DFT results

Calculations on the barium mercury antimonide BaHg3Sb (I4mm) with r²SCAN+rVV10 yield a real relative permittivity (n² − k²) at 633 nm of 5.0 and an imaginary part of the relative permittivity at 633 nm of 22. Calculations on the Au-Ta-Al compound Au2TaAl (P4mm) with DFT (r2SCAN) (remark: metallic, and in good metals electrons carry most of the heat) yield a B/G of 3.18, a vl of 3.97 km/s, a transverse wave speed cT of 1.87 km/s, a mean sound speed of 2.10 km/s, a Debye temperature of 245 K and a theoretical minimum κL of 0.66 W m⁻¹ K⁻¹. Calculations on YAu6In2 (C2/m) with DFT (r2SCAN) yield an Y 4d PDOS per atom integrated over occupied states of 2.3, an occupied Y 4d band center relative to the Fermi level of -3.38 eV, an Au 5d PDOS per atom integrated over occupied states of 9.7, an occupied Au 5d band center relative to the Fermi level of -4.81 eV, an In 5s PDOS per atom integrated over occupied states of 1.3 and an occupied In 5s band center relative to the Fermi level of -5.99 eV. Calculations on the nickel indium tin telluride NiIn2SnTe (P4/mmm) with r²SCAN+rVV10 yield a reflectivity (450 nm) of 61 %, a reflectivity (550 nm) of 63 %, a reflectivity (633 nm) of 61 % and a reflectivity (650 nm) of 61 %. Calculations on the thallium lead indium chloride Tl2PbIn2Cl6 (C2/m) with r²SCAN+rVV10 yield a minimum Pb–Cl interatomic distance of 2.89 angstrom, a minimum In–Cl interatomic distance of 3.00 angstrom and a minimum Tl–Cl interatomic distance of 3.07 angstrom. With DFT (r2SCAN), we obtain for the barium calcium zinc silicide BaCa2Zn2Si2 (R-3m) a maximum ρλ over the transport axes of 105 ×10⁻¹⁶ Ω m². With GW (G0W0 from r²SCAN), we obtain for the tungsten molybdenum selenide W3MoSe8 (P-6m2) a theoretical energy band gap of 1.40 eV. Calculations on the sodium americium sulfide NaAmS2 (R-3m) with DFT (r2SCAN) yield an Am 6d PDOS per atom integrated over occupied states of 2.0, an Am 5f PDOS per atom integrated over occupied states of 6.4, an occupied Am 5f band center relative to the Fermi level of -0.87 eV, a S 3p PDOS per atom integrated over occupied states of 4.7 and an occupied S 3p band center relative to the Fermi level of -2.61 eV. With DFT (r2SCAN), we obtain for the lanthanum iridium phosphide La4Ir8P7 (P2_1/m) a minimum Ir–P interatomic distance of 2.33 angstrom and a minimum La–P interatomic distance of 2.83 angstrom. Calculations on the Zn-Ga-Al compound ZnGa4Al15 (P4/mmm) with DFT (r2SCAN) yield a bulk modulus of 84 GPa. Calculations on ScZr4Rh (C2/m) with DFT (r2SCAN) yield a maximum ρλ over the transport axes of 27.2 ×10⁻¹⁶ Ω m². With DFT (r2SCAN), we obtain for BiBSe3O9 (P2_1/c) an energy above the convex hull of 0.0 meV/atom, an E_coh of 4.19 eV per atom, a mass per unit volume of 5.26 g/cc and a spin-orbit-corrected formation energy per atom of -1.181 eV per atom. Calculations on double perovskite Ba2ErSbO6 with r²SCAN shifted to the HSE06 gap yield a threshold energy for direct absorption of 10 per micrometer of 6.75 eV, an α at 589 nm (direct transitions only) of 0.00 per μm and an ideal solar cell efficiency for a 0.5 μm thick absorber with direct absorption only of 0.0 %. With DFT (r2SCAN), we obtain for YPt2Ga3 (P6/mmm) a maximum ρλ over the transport axes of 14.3 ×10⁻¹⁶ Ω m². Calculations on the strontium yttrium boride SrYB12 (Fm-3m) with DFT (r2SCAN) yield an Y 4d PDOS per atom integrated over occupied states of 1.6, an occupied Y 4d band center relative to the Fermi level of -4.28 eV, a B 2p PDOS per atom integrated over occupied states of 2.5 and an occupied B 2p band center relative to the Fermi level of -5.64 eV. With DFT (r2SCAN), we obtain for LaAgAl (Imm2) a real relative permittivity (n² − k²) at 633 nm of -3.9 and an imaginary part of the relative permittivity at 633 nm of 20.